With HSE06 on r2SCAN+rVV10 geometries, we obtain for a 5-layer stack of WSe2 in AbA BaB AcA CaC AcA stacking (sites lettered from the bottom, anions in capitals) (remark: not checked against measurements) an average electrostatic potential at the atoms of layer 2 relative to those of layer 1 (layers numbered from the bottom) of 7.1 mV, an average electrostatic potential at the atoms of layer 3 relative to those of layer 2 (layers numbered from the bottom) of -44.4 mV, an average electrostatic potential at the atoms of layer 4 relative to those of layer 3 (layers numbered from the bottom) of -0.8 mV and an average electrostatic potential at the atoms of layer 5 relative to those of layer 4 (layers numbered from the bottom) of -7.5 mV.
With rev-vdW-DF2 with spin-orbit coupling, we obtain for a 5-layer stack of WS2 in AbA BcB CbC BaB AbA stacking (sites lettered from the bottom, anions in capitals) (remark: not checked against measurements) an average electrostatic potential at the atoms of layer 2 relative to those of layer 1 (layers numbered from the bottom) of -51.9 mV, an average electrostatic potential at the atoms of layer 3 relative to those of layer 2 (layers numbered from the bottom) of -0.6 mV, an average electrostatic potential at the atoms of layer 4 relative to those of layer 3 (layers numbered from the bottom) of -60.2 mV and an average electrostatic potential at the atoms of layer 5 relative to those of layer 4 (layers numbered from the bottom) of -9.0 mV.
With rev-vdW-DF2, we obtain for a 5-layer stack of MoS2 in AbA CaC BcB CaC AcA stacking (sites lettered from the bottom, anions in capitals) (remark: not checked against measurements) an average electrostatic potential at the atoms of layer 2 relative to those of layer 1 (layers numbered from the bottom) of 71.3 mV, an average electrostatic potential at the atoms of layer 3 relative to those of layer 2 (layers numbered from the bottom) of 62.1 mV, an average electrostatic potential at the atoms of layer 4 relative to those of layer 3 (layers numbered from the bottom) of -62.2 mV and an average electrostatic potential at the atoms of layer 5 relative to those of layer 4 (layers numbered from the bottom) of -10.2 mV.
With HSE06 on r2SCAN+rVV10 geometries, we obtain for a 5-layer stack of BN in Ab Bc Ab Ca Ab stacking (sites lettered from the bottom, anions in capitals) (remark: not checked against measurements) an average electrostatic potential at the atoms of layer 2 relative to those of layer 1 (layers numbered from the bottom) of 129.7 mV, an average electrostatic potential at the atoms of layer 3 relative to those of layer 2 (layers numbered from the bottom) of -113.6 mV, an average electrostatic potential at the atoms of layer 4 relative to those of layer 3 (layers numbered from the bottom) of -115.2 mV and an average electrostatic potential at the atoms of layer 5 relative to those of layer 4 (layers numbered from the bottom) of 87.8 mV.
With rev-vdW-DF2, we obtain for a 4-layer stack of InSe in AbbA BccB AbbA BaaB stacking (sites lettered from the bottom, anions in capitals) (remark: not checked against measurements) an average electrostatic potential at the atoms of layer 2 relative to those of layer 1 (layers numbered from the bottom) of 9.7 mV, an average electrostatic potential at the atoms of layer 3 relative to those of layer 2 (layers numbered from the bottom) of 8.8 mV and an average electrostatic potential at the atoms of layer 4 relative to those of layer 3 (layers numbered from the bottom) of -22.4 mV.